Calculated properties

crystal, symmetry, system, functional, magnetization M [Bohr magnetons per atom], experimental value
NbWV2O8, Pmmm, -, PBE, 0.31, -
SnMn₅Ge₂, Pbam, -, PBE, 1.44, -
Heusler TiCo2Sn, Fm-3m, -, PBEsol, 0.50, saturation moment per atom = 0.482 μB (at 4.2 or 5 K)
κ-AlFe₃C, Pm3̄m, "-2.25% biaxial strain in the (110) plane, other dimensions held", r2SCAN, 0.82, -